Within r²SCAN, neutral V(Co) in CoCuAl (P3m1, No. 156) (27-atom supercell) is found to have a near-Fermi-level density of states (DOS, window half-width ≈ 0.4 eV) of 0.481 states/eV per atom, a spin polarization P close to the Fermi level of -29.61 %, a M_tot per cell of 12.18 Bohr magnetons and a maximum site-projected spin moment of 1.594 Bohr magnetons.
Within r2SCAN+rVV10, a two-dimensional crystal of PdN2O6 (P21/c, No. 14) (1L nanosheet) is found to have a calculated band gap of 2.0 eV.
Ag(Ti) in L12 TiIr3 (Pm-3m, No. 221) (1 in every 8 substituted) was studied in r²SCAN, where its near-Fermi-level density of states (DOS, window half-width ≈ 0.4 eV) equals 0.795 states/eV per atom.
Within PET-OMat-S (machine-learned potential), Ag2HgGeS3Se (010) (Cm, No. 8) (slab thickness = 15.9 Å) is found to have a surface energy per unit area of 0.2 J m⁻².
Within r²SCAN, Fe4RuCoAl6 (Cmmm, No. 65) is found to have an atomic volume of 12 Å3/atom.
CsGeBiBr6 (11-20) (P312, No. 149) (slab thickness = 7.3 Å) was studied in PBEsol, where its EA equals 3.8 eV.
Within PBEsol, a neutral Ta vacancy in Ba3ScTa2O9 (P-3m1) (30-atom cell, from the pure elements) is found to have a formation energy E_f of 11.9 eV.
Within r²SCAN, ordered Mg0.25Zn0.75O (Cmcm, No. 63) is found to have a formation energy of -1.9 eV atom⁻¹.
Within r2SCAN+SOC, HfZr2Ti2N5 (001) (Immm, No. 71) (slab thickness = 15.6 Å) (remark: doubtful) is found to have a near-Fermi-level density of states (DOS, window half-width ≈ 0.2 eV) of 0.440 states/eV per atom.
Within r²SCAN, Cu(Fe) (site 2 of 2) in MnFe4Ni15 (P4/mmm, No. 123) (doped with 25% copper) is found to have an a-axis length of 3.523 Å, a c of 17.52 Å, a doped-site bond distance d_avg, averaged over the 12 nearest neighbours of 2.487 Å and a ΔV_atom/V_atom of -0.353 %.
Hf(Ta) (site 1 of 2) in TaIr (Pmma, No. 51) (1 in every 12 substituted) was studied in r2SCAN+rVV10, where its substitution energy equals -0.3 eV.
Cd3HgSSe3 (Amm2, No. 38) was studied in LAK (remark: doubtful: it includes the strain energy of another functional's geometry), where its formation energy equals -0.6 eV atom⁻¹.
ZrPd2Al5 (I4/mmm) was studied in BEEF-vdW (remark: doubtful: it includes the strain energy of another functional's geometry), where its formation energy equals -0.7 eV atom⁻¹.
Sc(Bi) in rhombohedral perovskite BiAlO3 (1 in every 8 substituted) was studied in WC, where its calculated widest gap in the density of states around EF equals 3.112 eV and its calculated energy gap between occupied and unoccupied states equals 3.112 eV.
Mg3YCu8 (P1, No. 1) was studied in r²SCAN, where its a-axis length equals 4.976 Å, its b-axis length equals 4.983 Å and its c equals 8.704 Å.
Ta3V3Si2 (R32) was studied in r²SCAN, where its near-Fermi-level density of states (DOS, window half-width ≈ 0.4 eV) equals 1.072 states/eV per atom, its Voigt–Reuss–Hill shear modulus equals 67.84 GPa, its Young's modulus E in the Hill approximation equals 183.0 GPa, its energy relative to the composition-weighted average of V3Si and Ta3Si in their Pm-3n forms equals 33.52 meV/atom, its Voigt-Reuss-Hill Poisson ratio ν_VRH equals 0.349 and its longitudinal wave velocity of the polycrystalline aggregate equals 5.254 km/s.
Within r2SCAN+SOC, In(Zn) in BaMgZn2Al2 (P-3m1, No. 164) (1 in every 8 substituted) (remark: doubtful: it includes the strain energy of another functional's geometry) is found to have a substitution energy of 0.0 eV.
Within r²SCAN, the (11-20) surface of GaAlAsSb (R3m) (4.2 Å film) is found to have a mean NN distance of 2.474 Å, a height difference between the highest and lowest nuclei in the film of 2.938 Å and a smallest interatomic separation of 2.386 Å.
Within r²SCAN, Pd3Te2 (Cmcm, No. 63) is found to have an atomic volume of 20 Å3/atom.
Within r2SCAN+rVV10, Cr(W) in Nb5WC3 (P3m1, No. 156) (1 in every 4 substituted) is found to have a near-Fermi-level density of states (DOS, window half-width ≈ 0.4 eV) of 0.409 states/eV per atom.
Within r²SCAN, B(C) (site 2 of 4) in Ta2Nb4MoC7 (R-3m, No. 166) (doped with 14.3% boron) is found to have a near-Fermi-level density of states (DOS, window half-width ≈ 0.4 eV) of 0.377 states/eV per atom.
BiSb7O14 (P1, No. 1) was studied in PBEsol, where its atomic volume equals 15 Å3/atom.
Zr3TiV8N4 (I4mm, No. 107) was studied in SG4, where its formation energy equals -0.9 eV atom⁻¹.
Within r2SCAN+D3(BJ), Cl(Se) (next to 1 Ir and 2 Sn) in IrSnSe4 (C2/m, No. 12) (1 in every 24 substituted) is found to have a near-Fermi-level density of states (DOS, window half-width ≈ 0.4 eV) of 0.531 states/eV per atom.
Within WC, Cu(W) in WAl5 (P6322, No. 182) (1 in every 6 substituted) is found to have a near-Fermi-level density of states (DOS, window half-width ≈ 0.4 eV) of 0.288 states/eV per atom.
Within PBEsol, a neutral S interstitial in Cs2CdS2 (Ibam) (50-atom cell, from the pure elements) is found to have a formation energy E_f of 0.2 eV.
Within BEEF-vdW, Bi(Sb) (site 3 of 5) in In2Ga4AsSb5 (P3m1, No. 156) (1 in every 15 substituted) (remark: doubtful: it includes the strain energy of another functional's geometry) is found to have a substitution energy of 0.4 eV.
Within PBEsol, Al substituting for B in BaSb2B2O7 (R32) (1 in 6) (remark: doubtful: the cell isn't fully relaxed) is found to have a substitution energy of -1.1 eV.
CuPdAu7 (P312, No. 149) was studied in PET-OMAD-S (machine-learned potential), where its shear sound speed (polycrystalline) equals 1.251 km/s and its Debye temperature from elastic constants equals 167.3 K.
Ta4Re2MoIr (Pmmm, No. 47) was studied in PBEsol, where its near-Fermi-level density of states (DOS, window half-width ≈ 0.4 eV) equals 0.500 states/eV per atom, its Voigt–Reuss–Hill shear modulus equals 131.2 GPa, its Young's modulus E in the Hill approximation equals 341.2 GPa, its Γ-point frequency of the computational cell's topmost phonon branch equals 251.7 1/cm, its Voigt-Reuss-Hill Poisson ratio ν_VRH equals 0.301 and its longitudinal wave velocity of the polycrystalline aggregate equals 5.065 km/s.
CrSb3Se8 (R-3m, No. 166) was studied in rev-vdW-DF2, where its formation energy equals -0.2 eV atom⁻¹.
A (0001)-cut slab of Ru4Co (film thickness ~11 Å, {111}-oriented with respect to the parent cubic axes, Fe in place of the outermost Ru) was studied in PBEsol+DMFT, where its maximum long-time d-shell magnetic moment in the paramagnetic phase equals 2.099 Bohr magnetons and its maximum equal-time d-shell moment equals 2.583 Bohr magnetons.